Simulation summary

Q: What does r2SCAN+rVV10 give for H2S adsorbed at the bare (100) facet of TiC (coverage 0.82 per nm², reacted: split into SH (on C and Ti) and H (on C), 1 S-H bond opened) (remark: this method missed its lab check; other products may be lower)?
A: The E_ads for reactive adsorption from the gas phase (negative if exothermic) is -1.13 eV.

Task: estimate the rev-vdW-DF2//r2SCAN+rVV10 result for N2O on Si0.5Ge0.5(100) where every dimer has OH on its Si atom and H on its Ge atom, these alternating sides along the row (coverage 0.82 per nm², reacted: split into N2 (unbound) and O (on Si), 1 N-O bond opened) (remark: not checked against measurements; one random arrangement of the alloy; other products may be lower).
Answer: E_ads for reactive adsorption from the gas phase (negative if exothermic) -4.18 eV

Task: estimate the vdW-DF2 result for BBr3 adsorbate on the clean (111) surface of copper (coverage 1.14 per nm², reacted: split into BBr2 (on Cu) and Br (on Cu), 1 B-Br bond opened) (remark: the same calculation in r2SCAN+rVV10 missed its lab check; other products may be lower).
Answer: E_ads for reactive adsorption from the gas phase (negative if exothermic) -0.60 eV

Q: What does HSE06-D3//r2SCAN+rVV10 give for F2 on a free-standing WSe2 monolayer (coverage 0.66 per nm², reacted: split into 2 × F (on Se), 1 F-F bond opened) (remark: not checked against measurements)?
A: The E_ads for reactive adsorption from the gas phase (negative if exothermic) is -1.80 eV.

Task: estimate the r2SCAN+rVV10 result for atomic F adsorbed on GaN(0001), with H on three in four of the top Ga atoms (coverage 0.95 per nm², reacted: on 1 Ga, H2 came loose from the slab, and in the surface 2 Ga-H bonds opened and 1 H-H bond formed) (remark: not checked against measurements; the slab has an unscreened polarization field; other products may be lower).
Answer: E_ads for reactive adsorption from the gas phase (negative if exothermic) -3.47 eV

Q: What does ωB97M-V//r2SCAN+rVV10 give for BH3/α-cristobalite SiO2(101), surface groups: 2.4 OSiMe3 nm⁻² + 2.4 OH nm⁻² (coverage 0.61 per nm², reacted: BCH6 (with CH3 from the surface, on Si)) (remark: not checked against measurements; one of several forms of this termination; counts from the monomer, though the vapour can be largely dimers; other products may be lower)?
A: The E_ads for reactive adsorption from the gas phase (negative if exothermic) is -0.75 eV.

Task: estimate the RPBE-D3//r2SCAN+rVV10 result for EtSH adsorbed on hydroxylated hexagonal La2O3(0001), with 10.0 OH per nm² (coverage 0.83 per nm², reacted: split into C2H5S (on La) and H (on O), 1 S-H bond opened) (remark: not checked against measurements; one of several forms of this termination; the surface is metastable, as it has a lower form; other products may be lower).
Answer: E_ads for reactive adsorption from the gas phase (negative if exothermic) -1.01 eV

Task: estimate the HSE06-D3//r2SCAN+rVV10 result for HCl on hydroxylated m-HfO2(-111) (2.3 terminal OH, 2.3 bridging OH, 2.3 H2O per nm²) (coverage 0.76 per nm², reacted: split into Cl (on Hf) and H (on O), 1 Cl-H bond opened) (remark: not checked against measurements; other products may be lower).
Answer: E_ads for reactive adsorption from the gas phase (negative if exothermic) -1.78 eV

Q: What does rev-vdW-DF2 give for MeSO3H adsorbed on TiN(111), with a full layer of O in the places of the next N, and H on one O in three (coverage 1.08 per nm², reacted: split into CH3SO3 (unbound) and H (on O), 1 O-H bond opened) (remark: not checked against measurements; an idealized termination; other products may be lower)?
A: The E_ads for reactive adsorption from the gas phase (negative if exothermic) is -1.08 eV.

Q: What does ωB97M-V//r2SCAN+rVV10 give for H2S adsorbed on the bare a-Al2O3 surface (a = amorphous) (coverage 0.90 per nm², reacted: split into SH (on Al) and H (on O), 1 S-H bond opened) (remark: not checked against measurements; one small patch, and a learned potential made the glass; other products may be lower)?
A: The E_ads for reactive adsorption from the gas phase (negative if exothermic) is -1.72 eV.

Task: estimate the HSE06-D3//r2SCAN+rVV10 result for GaMe3 adsorbed on bare Si(100), with buckled dimers (p(2×2)) (coverage 0.85 per nm², reacted: split into GaC2H6 (on Si) and CH3 (on Si), 1 Ga-C bond opened) (remark: the same calculation in r2SCAN+rVV10 missed its lab check; other products may be lower).
Answer: E_ads for reactive adsorption from the gas phase (negative if exothermic) -3.03 eV

Q: What does vdW-DF2 give for PH3 adsorbed at the bare (110) facet of RuAl (coverage 1.00 per nm², reacted: split into PH (on Ru) and 2 × H (on Ru), 2 P-H bonds opened) (remark: the same calculation in r2SCAN+rVV10 missed its lab check; other products may be lower)?
A: The E_ads for reactive adsorption from the gas phase (negative if exothermic) is -1.88 eV.

Task: estimate the r2SCAN+rVV10 result for SiCl4 adsorbate on the clean (110) surface of tungsten (coverage 0.88 per nm², reacted: split into SiCl (on W) and 3 × Cl (on W), 3 Si-Cl bonds opened) (remark: this method missed its lab check; other products may be lower).
Answer: E_ads for reactive adsorption from the gas phase (negative if exothermic) -5.50 eV

Q: What does vdW-DF2 give for F2 on O-precovered Mo(110) (half monolayer, threefold hollows, 2×1 periodicity) (coverage 0.89 per nm², reacted: split into 2 × F (on Mo), 1 F-F bond opened) (remark: not checked against measurements)?
A: The E_ads for reactive adsorption from the gas phase (negative if exothermic) is -7.53 eV.

Q: What does RPBE-D3//r2SCAN+rVV10 give for hexafluoroacetylacetone (enol) adsorbed on hydroxylated wurtzite ZnO(10-10), with 3.0 terminal OH, 3.0 bridging OH and 3.0 H2O per nm² (coverage 0.75 per nm², reacted: split into C5HO2F6 (on Zn) and H (on O), 1 O-H bond opened) (remark: not checked against measurements; other products may be lower)?
A: The E_ads for reactive adsorption from the gas phase (negative if exothermic) is -0.86 eV.

Task: estimate the vdW-DF2 result for GeCl4 adsorbate on the clean (111) surface of rhodium (coverage 1.01 per nm², reacted: split into Ge (on Rh) and 4 × Cl (on Rh), 4 Ge-Cl bonds opened) (remark: the same calculation in r2SCAN+rVV10 missed its lab check).
Answer: E_ads for reactive adsorption from the gas phase (negative if exothermic) -3.61 eV

Task: estimate the r2SCAN+rVV10 result for GeCl4 adsorbed on bare Co(0001) (coverage 1.19 per nm², reacted: split into Ge (on Co) and 4 × Cl (on Co), 4 Ge-Cl bonds opened) (remark: this method missed its lab check).
Answer: E_ads for reactive adsorption from the gas phase (negative if exothermic) -5.18 eV

Task: estimate the vdW-DF2 result for the GeH4/NiSi(010) adsorption system, bare substrate, Pnma axes with b < a and b < c (coverage 0.89 per nm², reacted: split into GeH3 (on Ni and Si) and H (on Si), 1 Ge-H bond opened) (remark: not checked against measurements; the product may have another structure in this method; the thin slab distorts; the surface is metastable, as it has a lower form; other products may be lower).
Answer: E_ads for reactive adsorption from the gas phase (negative if exothermic) -0.66 eV

Task: estimate the r2SCAN+rVV10 result for NEt3 adsorbed on Ru(0001), with a full layer of H in fcc hollows (coverage 0.99 per nm², reacted: C6H16N (with H from the surface, unbound)) (remark: not checked against measurements; other products may be lower).
Answer: E_ads for reactive adsorption from the gas phase (negative if exothermic) -0.82 eV

Task: estimate the rev-vdW-DF2//r2SCAN+rVV10 result for AlMe3 adsorbed on bare rutile GeO2(110) (coverage 0.93 per nm², reacted: split into AlCH3 (on O) and 2 × CH3 (on Ge), 2 Al-C bonds opened) (remark: not checked against measurements; depends on the slab's thickness; counts from the monomer, though the vapour can be largely dimers; other products may be lower).
Answer: E_ads for reactive adsorption from the gas phase (negative if exothermic) -3.59 eV

Q: What does RPBE-D3//r2SCAN+rVV10 give for SiCl4 adsorbed at the bare (110) facet of In0.5Ga0.5As (coverage 0.69 per nm², reacted: split into SiCl3 (on As) and Cl (on Ga), 1 Si-Cl bond opened) (remark: the same calculation in r2SCAN+rVV10 missed its lab check; the alloy is an ordered stand-in; other products may be lower)?
A: The E_ads for reactive adsorption from the gas phase (negative if exothermic) is -1.25 eV.

Q: What does ωB97M-V//r2SCAN+rVV10 give for H2O2 on clean monoclinic ZrO2(-111) (coverage 0.75 per nm², reacted: split into O2H (on Zr) and H (on O), 1 O-H bond opened) (remark: other products may be lower)?
A: The E_ads for reactive adsorption from the gas phase (negative if exothermic) is -2.19 eV.

Q: What does rev-vdW-DF2//r2SCAN+rVV10 give for CF2 on rutile-phase SnO2(110) bearing 4.7 singly coordinated OH and 4.7 bridging OH per nm² (coverage 0.78 per nm², reacted: CHOF2 (with OH from the surface, on Sn)) (remark: not checked against measurements; depends on the slab's thickness; other products may be lower)?
A: The E_ads for reactive adsorption from the gas phase (negative if exothermic) is -2.01 eV.

Q: What does RPBE-D3//r2SCAN+rVV10 give for SiCl4 on AlN(0001) terminated by a 3:1 mix of NH2 and NH3 on the top Al atoms (coverage 1.00 per nm², reacted: split into SiNH2Cl3 (with NH2 from the surface, unbound) and Cl (on Al), 1 Si-Cl bond opened) (remark: not checked against measurements; the slab has an unscreened polarization field; other products may be lower)?
A: The E_ads for reactive adsorption from the gas phase (negative if exothermic) is -1.29 eV.